DFT results

formula & space group & case & theory & remark & substitution energy [eV] \\
\hline
Li2Sb & P-62c & Ga at the Sb position (11-fold site), 1 in 12 & DFT-PBEsol & doubtful & 1.8 \\
ScPd4As2 & P42/mnm & Pb at the As position, 1 in 8 & DFT-r2SCAN & - & 1.1 \\
Cd3SbBr3 & Pm & Ga at the Cd position (site 1 of 3), 1 in 12 & MACE-MPA-0+D3(BJ) (machine-learned potential) & - & 0.5 \\
C11b Cr2Al & I4/mmm & Zr at the Cr position, 1 in 18 & AM05 & doubtful: it includes the strain energy of another functional's geometry & 1.6 \\
IrBi3O7 & Cmcm & N at the O position (site 2 of 4), 1 in 28 & DFT-HSE06 & - & 1.6 \\
Ni6PtGe4 & P3m1 & Sb at the Ge position (site 1 of 4), 1 in 12 & DFT-HSE06 & - & -0.3 \\
K3AuSn4 & Pmmn & Bi at the Sn position (site 2 of 2), 1 in 16 & r²SCAN+rVV10 & - & 0.2 \\
Cr3C2 & Cmcm & vanadium at the Cr position (site 1 of 2), 1 in 18 & DFT-r2SCAN & - & -0.9 \\
ZrSiO4 & I41/amd & Rh substituting for Si, 1 in 6 & DFT-r2SCAN & - & 9.7 \\
Pd4Ag5 & C2/m & Cu at the Pd position (next to 8 Ag and 4 Pd), 1 in 16 & DFT-PBEsol & - & 0.1 \\
BaLaAl2O6 & Fm-3m & Sc at the La position, 1 in 4 & TM & doubtful: it includes the strain energy of another functional's geometry & 2.3 \\
Fr3K2AgSb2 & R-3m & P at the Sb position, 1 in 8 & DFT-HSE06 & doubtful: it includes the strain energy of another functional's geometry & 0.9 \\
ScOF & Fddd & Ti substituting for Sc, 1 in 8 & DFT-PBEsol & - & 2.4 \\
Pd3Au8 & C2/m & Hg at the Au position (site 3 of 4), 1 in 24 & DFT-HSE06 & - & -0.3 \\
tavorite LiCoSO4F & - & Bi at the Co position (site 1 of 2), 1 in 4 & DFT-HSE06 & - & 4.1 \\
rock-salt MgSe & Fm-3m & Lu substituting for Mg, 1 in 27 & DFT-r2SCAN & doubtful & -0.2 \\